Mg8Ir2MnCu (P422) | LDA+SOC (remark: not the ground state; doubtful: it includes the strain energy of another functional's geometry) | alloy formation enthalpy from the I422 parent compounds Mg4IrCu and Mg4IrMn: 2.107 meV atom⁻¹